Ba2Zn [I4/mmm]
functional: PBEsol
DOS within ~0.4 eV of EF: 0.979 states/eV per atom

PtSe2 [Pa-3]
functional: rMS-RPBEl
DOS within ~0.4 eV of EF: 0.584 states/eV per atom

MoCoNi2Si5 [I-4m2]
functional: HSE03
DOS within ~0.4 eV of EF: 0.315 states/eV per atom

Ta2WSe2Te4 [P3m1], Br_Se (site 1 of 2), on 1 of 8 sublattice sites
functional: rev-vdW-DF2
remark: doubtful: the cells may differ in a second way, such as a distortion that only some of them made, so their differences needn't come from the stated change
DOS within ~0.4 eV of EF: 0.629 states/eV per atom

Th2Al2C3 [Pnnm]
functional: optPBE-vdW
DOS within ~0.4 eV of EF: 0.169 states/eV per atom

PtCoCu2Al4 [I4/mmm]
functional: HSE12s
DOS within ~0.4 eV of EF: 0.235 states/eV per atom

Hf3Ti2Ge3 [P63/mcm], neutral Ge_i, 32-atom supercell
functional: LAK
DOS within ~0.4 eV of EF: 0.476 states/eV per atom

ordered Zr0.5Ti0.5Te2 [P2/m]
functional: optB88-vdW
DOS within ~0.4 eV of EF: 0.474 states/eV per atom